[optB88-vdW] Au3PdSr2Ge4 (space group No. 72), 50% unlike-species pairs, Ibam ordering (remark: doubtful: it includes the strain energy of another functional's geometry): energy relative to the C222 ordering = 0.316 meV/atom